Computed values

r2SCAN predicts that LiZnAlS3 [#4] has a B0 of 58 GPa.
r²SCAN+rVV10 gives DyAl3C3 [#61] a B0 of 171 GPa.
r2SCAN predicts that V16AlSi14As17 [Cmm2] has a B0 of 155 GPa.
r2SCAN gives HgF2·H2O [#14] a B0 of 17 GPa.